First-principles data

Calculations on Fm-3m Al(111) on F-43m GaSb(110) with r²SCAN+rVV10 yield a shortest nearest-neighbor distance across the interface of 2.57 Å and an interface dipole of -0.23 eV. Calculations on Fm-3m LaSe(100) on Fm-3m ZrO2(111) with r²SCAN+rVV10 yield a shortest nearest-neighbor distance across the interface of 2.36 Å and an interface dipole of -0.83 eV. Calculations on X$_1$-La$_2$SiO$_5$(10-1) covered by tetragonal TaP(103) with r²SCAN+rVV10 yield a shortest nearest-neighbor distance across the interface of 1.96 Å and an interface dipole of 1.76 eV. Calculations on GaSe(0001) [P6$_3$/mmc] covered by β-Mo$_2$N(101) with r²SCAN+rVV10 yield a shortest nearest-neighbor distance across the interface of 2.52 Å and an interface dipole of -1.08 eV.